According to r²SCAN+U+rVV10, Ti2SnO4 (Pmma, no. 51) has a volumetric mass density of 5.07 g cm⁻³, a decomposition energy ΔEd (compound minus competing phases) of 47 meV/atom and a total density of states (TDOS) at EF of 0.12 per eV per atom.

At the r²SCAN+rVV10 level, Zn3Fe2In4Te12 (I-42m, no. 121) shows a computed band gap of 0.74 eV.

According to DFT (r2SCAN), DyYbHf (P4/nmm, no. 129) has a mean atomic volume of 28.0 Å³/atom.

At the r²SCAN+rVV10 level, In2SiF6 (Fm-3m, no. 225) shows a heat of formation of -2.75 eV per atom.

According to r²SCAN+rVV10, AgAu(OH)2 (C2, no. 5) has a heat of formation of -0.53 eV per atom.

At the DFT (r2SCAN) level, Ga2TaO5 (P21/c, no. 14) shows a computed band gap of 2.63 eV.

According to r²SCAN+rVV10, a (9 1 -1)-oriented surface of Zn2SnSb2 (C2/m, no. 12) has a γ_surf of 0.63 J m⁻².

At the DFT (r2SCAN) level, AgNbO4 (C2) shows a mean atomic volume of 14.3 Å³/atom.

At the DFT (r2SCAN) level, V2Mn3Ge (Cmmm, no. 65) shows a mean atomic volume of 13.9 Å³/atom.

At the DFT (r2SCAN) level, Ru3B4 (P63/mmc) shows a heat of formation of -0.36 eV per atom.

According to hybrid DFT (HSE06), Cs2KLi2I5 (C2/m) has a computed band gap of 4.82 eV.

According to r²SCAN+rVV10, Sc2SnO5 (Cc) has a mean atomic volume of 12.2 Å³/atom.

According to r²SCAN+U, a (11-20)-oriented surface of Fe3Sc2GaO9 (P-3c1, no. 165) has a valence band maximum below the vacuum level of 5.81 eV.

According to DFT (r2SCAN), Ta4Nb2C5 (C2/m) has a net magnetic moment μ of 0.00 μ_B/atom.

At the DFT (r2SCAN) level, a (1 1 4)-oriented surface of Ba4Mn2TaSbO11F (I4mm, no. 107) shows a γ_surf of 1.14 J m⁻².

At the r²SCAN+U level, FeO (C2/c) shows a volumetric mass density of 5.80 g cm⁻³ and a decomposition energy ΔEd (compound minus competing phases) of 18 meV/atom. When FeO (wuestite, Fm-3m) is measured, the density is 6 g/cm³.